Computed values

crystal & space group & system & method & remark & result \\
\hline
CsCl-type NiAl(110) / about 10 Å of melt-quenched Ti3SiN4 / CsCl-type NiAl(110) junction & - & lowest-energy structure of 3 small-cell samples, stack written from bottom to top, close-packed directions parallel & PBEsol & the same calculation in r2SCAN missed its lab check; a learned potential made the glass & rigid work of separation (at the weakest rigid cut) 2.77 J/m²; relaxed work of separation (at the weakest rigid cut) 2.14 J/m²; rigid work of separation (between the lower NiAl and the Ti3SiN4) 3.94 J/m²; rigid work of separation (between the Ti3SiN4 and the upper NiAl) 3.08 J/m² \\
decomposition of adsorbed Mo(NH$_{3}$)(CO) to adsorbed Mo(CO) and NH$_{3}$ over the Mo/N-terminated (001) surface of β-Mo$_{2}$N & - & - & harmonic transition-state theory on r2SCAN+rVV10//rev-vdW-DF2 & the same calculation in rev-vdW-DF2 missed its lab check on barriers & log10 of the forward rate constant in s⁻¹ (200 °C) 0.9; log10 of the forward rate constant in s⁻¹ (300 °C) 3.0; log10 of the forward rate constant in s⁻¹ (400 °C) 4.5 \\
amorphous HfO$_{2}$ with 6.7 OH/nm² & - & reaction [CH3O3S]* + HfCp(NMe2)3 → NMe2* + [CH3O3S]Hf(C5H5)(NMe2)2* (HfCp(NMe2)3 = (cyclopentadienyl)tris(dimethylamido)hafnium) at a full inhibitor layer of methanesulfonic acid (bound by MeSO3H + OH* → CH3SO3* + H2O; 4.2 per nm²), surface cell area 1.19 nm² & rev-vdW-DF2//r2SCAN+rVV10 & not checked against measurements; from a constrained structure, not a true saddle; one patch of a glass that a learned potential made & transition-state energy (relative to the separated reactants) 1.34 eV; activation barrier (from the adsorbed state) 2.02 eV \\
reaction Hdmpd* → dmpd* + H* on Ru(10-11) & - & Hdmpd: 2,4-dimethyl-1,3-pentadiene, dmpd: 2,4-dimethylpentadienyl & rev-vdW-DF2 & not checked against measurements & reaction energy (each species adsorbed separately) -0.61 eV \\
Ru2Al3 & I4/mmm & randomly placed Al vacancies, 3.0 per 100 lattice sites, or 5% of the Al sites & PBEsol & - & root-mean-square displacement of the atoms from their lattice sites 0.08 Å; largest principal strain against the perfect crystal at equal volume (in any cell, uncertain by up to 2 points) 0.4 % \\
α-Al$_{2}$O$_{3}$ & - & Ta substitutional on Al, defects of charge +2 at 1×10²⁰ cm⁻³, 300 K, single-mode relaxation time approximation, no scattering by free electrons or holes & r2SCAN + T-matrix and Boltzmann transport & this method missed its lab check on dopants that give free carriers; the defect's scattering is probably a little low; may not be converged in the phonon mesh & phonon frequency (below which 50% of the heat is carried) 5.4 THz; phonon mean free path (below which 50% of the heat is carried) 28 nm \\
Al(CH$_{3}$)$_{2}$Br* → Al(CH$_{3}$)Br* + CH$_{3}$* on Mo(321) & - & - & rev-vdW-DF2 & this method puts whole depositions too far uphill & reaction energy (each species adsorbed separately) -0.49 eV \\
4H-SiC & P63mc & W on Si's site, 4H polytype, quasi-cubic (k) Si site, charge +2, no free-carrier scattering, 1e20 defects/cm³ & HSE06 (partly with r2SCAN force constants) + T-matrix and Boltzmann transport & the same calculation in r2SCAN missed its lab check on dopants that give free carriers; from a small supercell, whose images affect the defect strongly & mean phonon-defect scattering rate from the mass change alone (2 THz) 3.5 ns⁻¹; mean phonon-defect scattering rate from the mass change alone (3 THz) 41 ns⁻¹; mean phonon-defect scattering rate from the mass change alone (4 THz) 590 ns⁻¹; mean phonon-defect scattering rate from the mass change alone (6 THz) 140 ns⁻¹; mean phonon-defect scattering rate from the mass change alone (8 THz) 62 ns⁻¹; mean phonon-defect scattering rate from the mass change alone (12 THz) 68 ns⁻¹ \\
amorphous SiO2 of ordinary density, built by bond switching & - & one NH3 molecule & transition-state theory on rev-vdW-DF2 on r2SCAN+rVV10 geometries & not checked against measurements; the glass is a bond-switching model; may hold only below about 10^1 Pa; uncertain by an order of magnitude or more; a real film may be far more permeable; in some cells a lower path may be missing & log10 of the permeability in mol/(m s Pa) (dilute gas, 25 °C, median over 5 cells) -24.7 \\
isolated neutral Li–Na diatomic system & - & spin-polarized (unrestricted), lowest state found & scalar-relativistic MP2 & unlike r2SCAN's & net number of unpaired spins (0.2 Å apart) 0.00 \\
α-AlF3(11-20) & - & reaction Al* + 3 F* + H(Me2amd)(g) → Al vacancy + AlF2(Me2amd)(g) + HF(g) (Me2amd = N,N'-dimethylacetamidinate) at a top Al atom (originally bonded to 5 F), 1.39 nm² cell & RPBE//r2SCAN+rVV10 & r2SCAN+rVV10 missed its lab check on which materials etch & overall reaction energy per atom removed 1.98 eV \\
t-ZrO$_{2}$ (100) slab in vacuum (P42/nmc, 8 cation layers) & - & clean (1×2) slab, indexed to a 3.6 Å × 3.6 Å × 5.2 Å cell & PBEsol on r2SCAN+rVV10 geometries & not checked against measurements; it may have no barrier to the lower form; only metastable & surface energy (mean of both faces) 1.5 J/m²; energy relative to the bulk monoclinic (P21/c) phase 506.1 meV per cation; magnitude of the difference between its faces' vacuum levels 0.39 eV \\
Rh(cod)Cp adsorbed on Rh(211) & - & cod: 1,5-cyclooctadiene & detailed balance with unit sticking on rev-vdW-DF2 & this method missed its lab check on binding energies & log10 of the desorption rate constant in s⁻¹ (200 °C) -15.5; log10 of the desorption rate constant in s⁻¹ (300 °C) -9.5; log10 of the desorption rate constant in s⁻¹ (400 °C) -5.3 \\
gaseous Rh(hfac)(CO) & - & name: carbonyl(hexafluoroacetylacetonato)rhodium & binary-encounter-Bethe (BEB) theory on Hartree-Fock orbitals with an ωB97M-V threshold & not checked against measurements; Hartree-Fock's electronic state may differ from DFT's & total electron-impact ionization cross section at 70 eV 21.7 Å²; total electron-impact ionization cross section at 100 eV 22.9 Å²; total electron-impact ionization cross section at 200 eV 20.5 Å²; total electron-impact ionization cross section at 500 eV 13.3 Å²; total electron-impact ionization cross section at 1000 eV 8.41 Å² \\
Y2B3C2 & Cmmm & r2SCAN structure, axes a < c < b & r2SCAN with spin–orbit coupling + Boltzmann transport with a constant relaxation time & the same calculation in r2SCAN missed its lab check on Hall coefficients for a constant mean free path; a component's sign depends on the scattering that is assumed & ordinary weak-field Hall coefficient at 295 K (negative if electron-like) (field along a) 0.617 ×10⁻¹⁰ m³/C; ordinary weak-field Hall coefficient at 295 K (negative if electron-like) (field along b) -0.744 ×10⁻¹⁰ m³/C; ordinary weak-field Hall coefficient at 295 K (negative if electron-like) (field along c) 4.63 ×10⁻¹⁰ m³/C; ordinary weak-field Hall coefficient at 295 K (negative if electron-like) (averaged over directions) 1.50 ×10⁻¹⁰ m³/C \\
gaseous (dimethylamino)trimethylsilane (SiMe3(NMe2)) & - & Si atom (bonded to N and 3 C), isolated molecule & r2SCAN ΔSCF on r2SCAN+rVV10 geometries & - & core-level Si 2p3/2 binding energy (from the vacuum level, calibrated to one measured line) 105.85 eV; core-level Si 2p3/2 binding-energy shift (relative to Si bonded to 4 H in gaseous SiH4) -1.25 eV; initial-state part of the Si 2p3/2 shift (relative to Si bonded to 4 H in gaseous SiH4) -0.62 eV; final-state (screening) part of the Si 2p3/2 shift (relative to Si bonded to 4 H in gaseous SiH4) -0.63 eV \\
CsCl-type RuSi(110) with a thin melt-quenched TiN cap & - & film areal density 44×10¹⁴ cm⁻², averaged over 2 structural models, A = 96 Å² & r2SCAN & a learned potential made the layer & mean Ru-Ti bond length between added atoms and the substrate 2.93 Å; mean Si-N bond length between added atoms and the substrate 1.90 Å; mean Si-Ti bond length between added atoms and the substrate 2.79 Å \\
gaseous ZnCl2⁻ & - & doublet, anion of: zinc dichloride & ωB97X-D3(BJ) & - & Hirshfeld charge on the Zn atom 0.02 e; Hirshfeld charge on each Cl atom -0.51 e; Hirshfeld spin population on the Zn atom 0.80; Hirshfeld spin population on each Cl atom 0.10 \\
gaseous Co(CO)2(NO)(CNMe) & - & name: dicarbonyl(methyl isocyanide)(nitrosyl)cobalt & ωB97X-D3(BJ) & - & Hirshfeld charge on the Co atom -0.01 e; Hirshfeld charge on each carbonyl ligand 0.00 e; Hirshfeld charge on the nitrosyl ligand -0.16 e; Hirshfeld charge on the methyl isocyanide ligand 0.18 e \\
CH$_{3}$CH(CH$_{3}$)NC(CH$_{3}$)(O)NCH(CH$_{3}$)CH$_{3}$/Cu(111) & - & - & rev-vdW-DF2 & this method missed its lab check & formation energy (against CH4(g), NH3(g), H2O(g) and H2(g)) 8.03 eV \\
Cl adatom defect on a suspended 1T-SnSe$_{2}$ monolayer & - & - & dielectric-dependent range-separated hybrid r2SCAN & - & most stable charge with Fermi level in mid gap 1 e; highest stable charge 1 e; lowest stable charge -1 e \\
the Ni adatom on Ni/Si-terminated fluorite NiSi2(331) & - & ideal cut, lowest-energy termination & r2SCAN + transition-state theory with r2SCAN vibrations & this method missed its lab check on pure metals' adatoms; a lower path may exist; this ideal face wouldn't be stable in equilibrium & log10 of the defect's own diffusion coefficient in cm²/s at 300 °C (along [-110]) -16.5 \\
bare C54 TiSi$_{2}$(001) surface & - & bis(acetylacetonato)dioxomolybdenum adsorbed, surface cell area 1.57 nm² & optB88-vdW//r2SCAN+rVV10 & not checked against measurements; includes a rearrangement of the surface; the slab has a lower form & molecular adsorption energy (negative if bound) -4.32 eV \\
CH$_{2}$NH$_{2}$_ads → CHNH$_{2}$_ads + H_ads on silicon-terminated Mo$_{3}$Si(110) & - & - & r2SCAN+rVV10//rev-vdW-DF2 & the same calculation in rev-vdW-DF2 missed its lab check & activation barrier from the adsorbed reactant 1.00 eV \\
reaction Zr(Cp)* → Zr(cyclo[CCHCHCHCH])* + H* on Si-terminated ZrSi2(021) (axes c < a < b) & - & - & optB88-vdW//rev-vdW-DF2 & the same calculation in rev-vdW-DF2 missed its lab check & activation barrier from the adsorbed reactant 1.83 eV \\
SiO$_{2}$ on the polar planes of GaN & - & O atom (bonded to 2 Si at 1.60 to 1.61 Å with an angle of 162°; 6.0 Å into the amorphous SiO2 from the interface at the N face (000-1) of GaN) in a stack & HSE06 ΔSCF & atoms' shifts narrowly missed their lab check; one small model of the interface & core-level O 1s binding-energy shift (relative to the mean line inside the amorphous SiO2) -0.04 eV \\
the intermediate in the aqueous cleavage of the Si-N bond of Si(NH2)3-NHBH2 (a cluster model of SiBN) by F⁻ & - & 3 further explicit waters, etchant at 1 mol/L, associative path; at this point: adduct & ωB97M-V/SMD//B3LYP-D4 & - & Si-N Wiberg bond order (bond to the leaving group) 0.55; intrinsic atomic orbital charge on the central Si 1.74 e; intrinsic atomic orbital charge on the leaving N -0.91 e; Si-F Wiberg bond order (new bond) 0.39 \\
Ti substituting for Al at the metastable form of the coincidence interface of RuAl(110) with O-terminated α-quartz SiO2(0001) & - & on the highest-compression Al site, 1 solute per 1.26 nm², 10:6 surface-cell ratio, 0° in-plane rotation, SiO$_{2}$ under 1.1% and -1% strain & r2SCAN & not checked against measurements; an idealized interface, with no sites tried inside the SiO2; the partner has distorted; the clean interface may be only metastable; may not be fully relaxed; the host has moments that may be an artifact; the interface was relaxed in a higher electronic state & segregation energy from a substitutional site in bulk RuAl (negative if bound) 0.53 eV \\
surface reaction NH$_{2}$NH_ads → NHNH_ads + H_ads on single-crystal Ir(111) & - & - & harmonic transition-state theory on optB88-vdW//rev-vdW-DF2 & the same calculation in rev-vdW-DF2 missed its lab check on barriers & log10 of the forward rate constant in s⁻¹ (200 °C) 3.9; log10 of the forward rate constant in s⁻¹ (300 °C) 5.6; log10 of the forward rate constant in s⁻¹ (400 °C) 6.8; log10 of the backward rate constant in s⁻¹ (300 °C, per site at unit coverages) 5.4 \\
a-InGaZnO (In:Ga:Zn = 3:1:2) & - & O atom (bonded to 3 In and 1 Zn; 2.91 Å from the defect) at an O vacancy (charge 0; the missing O was bonded to 1 In, 1 Ga and 2 Zn; nearest metals Ga at 1.7 Å, In at 1.9 Å, Zn at 2.4 Å, Zn at 2.9 Å and Zn at 2.9 Å) & r2SCAN & such values missed their lab check; a learned potential made the glass; includes a lasting rearrangement of the glass & quadrupole coupling C_Q of ¹⁷O 2.52 MHz; field-gradient asymmetry η 0.51 \\
the intermediate in the aqueous cleavage of the Si-H bond of Si(OSiH3)(SiH3)2-H (a cluster model of silicon's native oxide) by HF & - & 3 further explicit waters, etchant at 1 mol/L, associative path; at this point: adduct & B3LYP-D4/C-PCM & - & Si-H distance (bond to the leaving group) 1.491 Å; Si-F distance (new bond) 1.787 Å; angle between the new bond and the bond to the leaving group 91 degrees \\
CsCl-type OsAl(110) with one adsorbed N atom per cell & - & 102 Å² surface cell & r2SCAN + Boltzmann transport & this method missed its lab check on pure metals; the bare face reconstructs in this cell & diffuseness 1 - p of electron scattering (share of drift momentum lost, 0 if specular) 0.698; added resistivity times thickness per surface of a thick film (averaged over current directions) 7.64 μΩ cm nm; added resistivity times thickness per surface of a thick film (current along [001]) 3.90 μΩ cm nm; added resistivity times thickness per surface of a thick film (current along [1-10]) 11.38 μΩ cm nm; diffuse-scattering cross-section per defect 12.2 Å²; rise in resistivity times thickness over the clean surface's, scaled to one defect per nm² 1.33 μΩ cm nm \\